hybrid DFT (HSE06) gives nitrogen-site sulfur (next to 6 Ta) in Ta2Nb4C3N3 in P-3m1 (1 out of 12) a substitution energy of 2.1 eV.

DFT (r2SCAN) gives scandium-site hafnium in MgScNiCu in F-43m (1 out of 8) a substitution energy of 0.0 eV.

PET-MAD-S 1.6 (machine-learned potential) gives zinc-site platinum (6-fold site) in Hf3Zn3N in Fd-3m (1 out of 12) a substitution energy of -1.5 eV.

DFT (r2SCAN) predicts that tellurium-site phosphorus (site 2 of 4) in Sb6S2Te7 in C2/m (1 out of 21) (remark: doubtful: the cells may differ in a second way, such as a distortion that only some of them made, so their differences needn't come from the stated change) has a substitution energy of 1.0 eV.

DFT (r2SCAN) predicts that Zn substituting for Al (site 4 of 5) in Ca2AgAl7 in C222 (1 in 21) (remark: doubtful: it includes the strain energy of another functional's geometry) has a substitution energy of -0.3 eV.

r²SCAN+D3(BJ) gives Mo substituting for Hf in HfZr4Zn5 in P4/mmm (1 in 4) a substitution energy of 1.7 eV.

MACE-MPA-0 (machine-learned potential) gives P substituting for O (4-fold site) in T′-La2CuO4 in I4/mmm (1 in 20) a substitution energy of 6.4 eV.

DFT (r2SCAN) predicts that niobium-site calcium in D022 NbAl3 (1 out of 9) has a substitution energy of 2.7 eV.

DFT (r2SCAN) predicts that magnesium-site antimony (12-fold site) in MgB7 in C2/m (1 out of 8) has a substitution energy of 7.5 eV.

DFT (r2SCAN) predicts that Na substituting for Sr in SrPtCu4 in P-6m2 (1 in 6) has a substitution energy of 1.2 eV.

SevenNet-l3i5 (machine-learned potential) gives palladium-site nickel (next to 4 Au, 7 Pd and 1 W) in WPd4Au in Pmmm (1 out of 24) a substitution energy of 0.2 eV.

DFT (PBEsol) predicts that chromium-site titanium (site 2 of 2) in MgCr4S8 in R-3m (1 out of 8) has a substitution energy of -2.2 eV.

DFT (LDA) gives calcium-site sodium in CaYNi2As2 in P-3m1 (1 out of 4) (remark: doubtful: it includes the strain energy of another functional's geometry) a substitution energy of 1.9 eV.

hybrid DFT (HSE06) gives lanthanum-site barium (next to 4 La and 12 Pt) in La3YPt8 in Cm (1 out of 9) (remark: doubtful: it includes the strain energy of another functional's geometry) a substitution energy of 1.1 eV.

DFT (r2SCAN) gives Bi substituting for Ge (site 7 of 7) in SnSi6Ge7 in Cm (1 in 21) (remark: doubtful) a substitution energy of 1.7 eV.

r²SCAN+rVV10 predicts that hafnium-site zirconium in Hf2Ni3Cu4 in C2/m (1 out of 8) (remark: doubtful: it includes the strain energy of another functional's geometry) has a substitution energy of 0.1 eV.

SCAN+rVV10 gives indium-site cadmium in Hf4ZnInC2 in P-6m2 (1 out of 4) (remark: doubtful: it includes the strain energy of another functional's geometry) a substitution energy of 0.8 eV.

BLYP predicts that strontium-site scandium in SrLaCu2As2 in P-3m1 (1 out of 4) (remark: doubtful: it includes the strain energy of another functional's geometry) has a substitution energy of 1.5 eV.

WC predicts that cobalt-site rhodium (site 2 of 3) in La2Co5B4 in Fmmm (1 out of 15) (remark: doubtful: it includes the strain energy of another functional's geometry) has a substitution energy of -0.4 eV.

BEEF-vdW predicts that Ga substituting for Ti in C15 TiCo2 in Fd-3m (1 in 8) has a substitution energy of 0.5 eV.

DFT (PBEsol) gives iron-site manganese in FeNi6Ge in P4/mmm (1 out of 4) a substitution energy of -0.1 eV.

MACE-MPA-0 (machine-learned potential) gives titanium-site zirconium in Ti6Pt7Al16 in Fm-3m (1 out of 6) a substitution energy of -0.5 eV.

DFT (r2SCAN) predicts that carbon-site phosphorus (site 3 of 3) in Hf4Ti4C5 in R3m (1 out of 10) has a substitution energy of -0.3 eV.

vdW-DF3-opt2 predicts that tellurium-site phosphorus (next to 1 Cu and 2 Pd) in PdCuTe4 in P2/m (1 out of 32) (remark: doubtful: it includes the strain energy of another functional's geometry) has a substitution energy of 0.7 eV.

PET-OMat-S (machine-learned potential) predicts that P substituting for S (site 2 of 3) in Cd3Zn4S3Te4 in R3m (1 in 9) has a substitution energy of 1.5 eV.

hybrid DFT (HSE06) gives germanium-site silicon in CaNiAgGe in P4/nmm (1 out of 8) a substitution energy of -0.2 eV.

hybrid DFT (HSE06) predicts that arsenic-site sulfur in CdSnGePAs in P1 (1 out of 7) has a substitution energy of -0.2 eV.

r²SCAN+rVV10 gives tin-site copper in Ti2Sn in P63/mmc (1 out of 12) (remark: doubtful) a substitution energy of 1.3 eV.

DFT (LDA) gives F substituting for O in Ca3ZnO in R-3m (1 in 7) (remark: doubtful: it includes the strain energy of another functional's geometry) a substitution energy of 0.6 eV.

PET-OMat-S (machine-learned potential) gives copper-site manganese in MoCuAl4 in P4/mmm (1 out of 4) a substitution energy of 1.2 eV.

hybrid DFT (HSE06) gives titanium-site silver in L12 TiAl3 in Pm-3m (1 out of 8) (remark: doubtful: it includes the strain energy of another functional's geometry) a substitution energy of 2.1 eV.

DFT (PBEsol) predicts that manganese-site cobalt in L12 Mn3Ge in Pm-3m (1 out of 24) has a substitution energy of -0.1 eV.